- CeCo(PO4)2 in C2/m: r²SCAN+U shifted to the HSE06 gap zero-frequency electronic refractive index 2.07, ε$_∞$ 4.30, index of refraction n for 589 nm light 2.13, long-wavelength Δn 0.045, birefringence at a wavelength of 589 nm 0.614, lowest photon energy with direct absorption coefficient α$_{dir}$ ≥ 1 μm⁻¹ 1.62 eV
- C$_{18}$H$_{38}$Cl$_4$CrO$_4$Zn$_2$ in P-1: r²SCAN+rVV10 linear pressure coefficient of E$_g$ -90.9 meV/GPa, computed band-gap deformation potential dE_g/d ln V 1.10 eV, computed derivative of the smallest direct gap with respect to ln V 1.02 eV, logarithmic derivative of the magnetic moment with respect to volume 0.05, modulus of hydrostatic compression 12.1 GPa
- Mg1 Rh3 Sc2 in P4/mmm: r²SCAN plasma frequency ω$_p$ 4.92 eV, root-mean-square Fermi velocity 6.83 ×10⁵ m/s, ρλ 15.5 ×10⁻¹⁶ Ω m², minimum plasma energy ħω_p 4.63 eV, largest principal value of ω$_p$ 5.46 eV, ρλ product along the best axis 13.0 ×10⁻¹⁶ Ω m²
- Cs2AgU3Se8 in Cm: r²SCAN+rVV10 μ$_{0M}$ 0.025 T, P(E$_F$) 86 %
- Tl3Cd2MnF9 in P-3m1: r²SCAN+U atomic volume 16.5 Å³/atom
- Ir1 La5 S4 in I4/mmm: r²SCAN+rVV10 imaginary part of the interband dielectric function at 3 eV 7.3, imaginary part of the interband dielectric function at 5 eV 5.1
- B1 Sc3 Se6 in Cmc2$_1$: r²SCAN shifted to the HSE06 gap refractive index n$_a$ at 589 nm 3.49, RI at 589 nm (along b) 3.28, refractive index for 589 nm light polarised parallel to the c-axis 3.23
- B1 Cr1 Fe1 in P-62m: r²SCAN ΔH$_f$ -0.15 eV per atom